Calculated properties

| Crystal | Space group | System | Theory | Remark | Result |
|---|---|---|---|---|---|
| Al1 O1 Zr6 | R-3, rhombohedral | (11-20) surface, film 12.5 angstroms in thickness | DFT-PBEsol | - | vacuum work function 3.6 eV |
| Ca5Zn3 | Fmmm | Ag substituting for Zn (site 2 of 3), 1 in 12 | r2SCAN+SOC | - | electronic DOS in a window of about ±0.4 eV centered on the Fermi energy 0.804 states/eV per atom |
| Au5 Ta1 | P4/mmm, tetragonal | neutral gold-site vacancy (VAu) (site 3 of 3), 24-atom host supercell, Au-rich regime | r2SCAN-L | doubtful: it includes the strain energy of another functional's geometry | defect formation enthalpy ΔHf 1.4 eV |
| N3 Ta2 W1 | P3, trigonal | - | vdW-DF3-opt1 | - | electronic DOS in a window of about ±0.4 eV centered on the Fermi energy 0.392 states/eV per atom |
| δ-Pd2Al3 | P-3m1 | Pb substituting for Al (11-fold site), 1 in 27 | OFR2 | doubtful: it includes the strain energy of another functional's geometry | substitutional energy 1.6 eV |
| Ag5 Hf1 Mg4 | P4/mmm, tetragonal | (1 0 1) surface, film 12.5 angstroms in thickness | DFT-PBEsol | - | surface energy γ 1.3 J/m2 |
| Ta4CoSi | I422 | neutral Ta vacancy, 24-atom cell | DFT-r2SCAN | - | average outward relaxation of the first-neighbor shell around the defect -0.008 angstrom; largest atomic shift in the host crystal 0.217 angstrom |
| Al1 C2 Sb1 Zr4 | P-6m2, hexagonal | neutral zirconium-site vacancy (VZr) (site 2 of 2), supercell of 32 atoms | DFT-PBEsol | - | electronic DOS in a window of about ±0.4 eV centered on the Fermi energy 0.503 states/eV per atom |
| Cd1 Ni1 Pd10 | C2/m, monoclinic | - | DFT-r2SCAN | - | average distance from Ni to its 12 nearest neighbors 2.731 angstrom; average distance from Cd to its 12 nearest neighbors 2.803 angstrom |
| As4 Sc5 Se1 | C2/m, monoclinic | antimony substitutional on arsenic (SbAs) (site 2 of 2), 1/12 substitution | r2SCAN+SOC | doubtful: it includes the strain energy of another functional's geometry | substitutional energy 1.3 eV |
| YPd6Zn5 | - | (010) film, about 12 Å thick ({110} on the underlying tetragonal axes), with Ni for the outermost Pd | DFT-PBEsol | - | average nearest-neighbor distance 2.592 angstrom; geometric thickness (center to center of the outermost atoms) 10.45 angstrom; dNN between a substituted site and the rest of the film 2.422 angstrom |
| Se4 Ti1 Zr1 | P2/m, monoclinic | bismuth substitutional on selenium (BiSe) (next to 2 Ti and 1 Zr), Bi doping level: 6.25% | HSE06+D3(BJ) | - | electronic DOS in a window of about ±0.4 eV centered on the Fermi energy 0.224 states/eV per atom |
| Al3 Ga3 Y2 | Pmmm, orthorhombic | - | DFT-r2SCAN | - | electronic DOS in a window of about ±0.4 eV centered on the Fermi energy 0.329 states/eV per atom |
| La3 Lu1 O6 | R-3, rhombohedral | neutral lanthanum on the lutetium site (LaLu) (site 1 of 2), 40-atom supercell, elemental reference states | r2SCAN+D4 | - | defect formation enthalpy ΔHf 0.5 eV |
| ReO3-type WO3 | - | rhenium substitutional on tungsten (ReW), Re doping level: 11.1% | LAK | doubtful | net spin magnetic moment per cell 0.332 Bohr magnetons; highest spin magnetic moment among all atomic sites 0.102 Bohr magnetons |
| In16 Mg1 Se15 | P3m1, trigonal | - | DFT-HSE06 | - | calculated widest band gap in the vicinity of the Fermi level 0.559 eV; calculated energy of the lowest unoccupied state relative to the highest occupied state 0.000 eV |
| Mo8 Nb2 W1 | C2/m, monoclinic | (0 0 1) surface, film 20.4 angstroms in thickness | rev-vdW-DF2 | - | vacuum work function 3.5 eV |
| As1 La1 N1 Zn1 | P6_3mc, hexagonal | - | DFT-PBEsol | without LO-TO splitting | highest-frequency Γ mode without LO–TO splitting 501 cm^-1 |
| β-PtO2 | Pnnm, orthorhombic | (1 0 0) surface, film 6.7 angstroms in thickness | DFT-r2SCAN | - | average nearest-neighbor distance 1.985 angstrom; geometric slab thickness excluding atomic radii 6.335 angstrom; shortest interatomic contact 1.970 angstrom |
| Cu1 Ni2 | C2/c, monoclinic | (0 0 1) surface, film 10.1 angstroms in thickness | PBEsol+DMFT | - | maximum dynamically screened moment of a d shell in the paramagnetic state 0.482 Bohr magnetons; largest instantaneous d-electron local moment 1.022 Bohr magnetons; effective mass enhancement 2.688 |
| Co1 P1 Ti1 | Pnma, orthorhombic | (0 1 0) surface, film 3.5 angstroms in thickness | r2SCAN+rVV10 | - | calculated band gap 0.0 eV |
| C1 Ge2 Si2 Sn3 | Cm, monoclinic | - | PET-MAD-S 1.6 (machine-learned potential) | - | average volume per atom 23 A^3/atom |
| Ru3 Sc1 Ti2 | P4/mmm, tetragonal | (1 1 0) surface, film 8.7 angstroms in thickness | HISS | doubtful | electronic DOS in a window of about ±0.2 eV centered on the Fermi energy 0.448 states/eV per atom |
| Ca2 Mg1 Zn3 | R-3m, rhombohedral | neutral zinc self-interstitial (Zn(i)), 24-atom supercell, elemental reference states | PET-MAD-S 1.6 (machine-learned potential) | - | defect formation enthalpy ΔHf -0.3 eV |